DFT results

rev-vdW-DF2 run on atomic O coadsorbed with 1.1 preadsorbed C6H6 per nm² on Mo(110), 1.75 nm² cell (remark: this method missed its lab check on clean surfaces) finished: formation energy (reference species: H2O(g), H2(g)) = -1.87 eV
RPBE//rev-vdW-DF2 run on Rh(cyclo[CH2CH2CHCHCH2CHCHCH])(EtCp) adsorbed on Rh(211) (remark: the same calculation in rev-vdW-DF2 missed its lab check; some starts fell apart, so it may be short-lived) finished: formation energy (reference species: Rh(s), CH4(g), H2(g)) = 17.23 eV
hybrid DFT (HSE06) run on nitrogen substituting for oxygen in amorphous InGaZnO4 with a low density of 5.24 g/cm³, at an O site originally bonded to Ga at 1.86 Å, Ga at 1.90 Å, Zn at 2.03 Å, Zn at 2.27 Å, Fermi level at the conduction band minimum, against ½N2 and ½O2 (remark: a learned potential made the glass; not checked against measurements, and a related check on crystals missed; a single hole may be bound too weakly; one site in one model) finished: ΔE_f (charge 0) = 4.67 eV
rev-vdW-DF2 run on Cp adsorbed on Ru(0001) (remark: this method missed its lab check) finished: formation energy (reference species: CH4(g), H2(g)) = 3.56 eV
DFT (r2SCAN) run on interstitial N2 in a-Ga2O3, at a site beside a void where it rests at charge 0 as an N2 molecule, with N bonded to no metal, and N bonded to no metal, Fermi level at the conduction band minimum, against N2 gas (remark: a learned potential made the glass; not checked against measurements; without dispersion; one site in one model) finished: ΔE_f (charge 0) = 1.72 eV
optB88-vdW//rev-vdW-DF2 run on atomic N adsorbed on Ir(211) (remark: the same calculation in rev-vdW-DF2 missed its lab check) finished: formation energy (reference species: NH3(g), H2(g)) = 0.17 eV
DFT (r2SCAN) run on an N vacancy near the interface of SiO2 on GaN(1-100), 1.8 Å into the GaN from interface 2, at a site bonded to 4 Ga, Fermi level at the VBM of GaN, against N2 molecules (remark: one site in one model; not checked against measurements) finished: ΔE_f, charge state +3 = 1.45 eV, ΔE_f, charge state 0 = 3.52 eV, ΔE_f, charge state -1 = 6.08 eV
optB88-vdW//rev-vdW-DF2 run on BHOC(CF3)(CHC(CF3)(O))/Cu(111) (remark: the same calculation in rev-vdW-DF2 missed its lab check) finished: formation energy with respect to gaseous BH3, H2O, CH4, HF and H2 = 7.96 eV
r2SCAN+rVV10//rev-vdW-DF2 run on TiCpCl2 adsorbed on Al-terminated γ-TiAl(110) (remark: the same calculation in rev-vdW-DF2 missed its lab check; the energy of spin polarization is rev-vdW-DF2's; the slab's lower magnetic state isn't used) finished: reaction energy to form it from solid titanium and gaseous CH4, HCl and H2 = 1.11 eV
optB88-vdW//rev-vdW-DF2 run on PF2 adsorbed on the Si-terminated (10-11) surface of hexagonal MoSi2 (remark: the same calculation in rev-vdW-DF2 missed its lab check; the surface itself rearranges) finished: E_form (ref. HF(g), PH3(g), H2(g)) = -2.12 eV
RPBE//rev-vdW-DF2 run on AlH2(N(CH3)3) adsorbed on Al-terminated RuAl(100) (remark: the same calculation in rev-vdW-DF2 missed its lab check) finished: reaction energy to form it from solid aluminum and gaseous CH4, NH3 and H2 = 2.85 eV